Simulation summary

| compound | space group | method | ΔE_ads(OH) at the HSE06-D4 level [eV] |
|---|---|---|---|
| FeLaO4Sr(001) surface | P4/nmm, tetragonal | the study of adsorption in HSE06+D4 (starting from r2SCAN's structures) | 1.39 |